DFT results

[optB88-vdW] TiZrHfBa3O9 (P3m1, No. 156), +2% (0001) biaxial strain: V/N = 15 Å³ per atom